DFT results

| Crystal | Space group | Case | Theory | Bromine–aluminum distance for the 2 closest aluminum neighbors [Å] | Harmonic bromine–aluminum stretch constant for the 2 closest aluminum atoms [eV/Å²] | Br–Al distance (3rd to 4th nearest Al atoms) [Å] | Br–Al bond-stretching force constant k (3rd–4th closest Al atoms) [eV/Å²] |
|---|---|---|---|---|---|---|---|
| α-Al2O3 | R-3c | Br on O's site, charge +1 | GGA-PBEsol | 2.19 | 13.7 | 2.31 | 8.3 |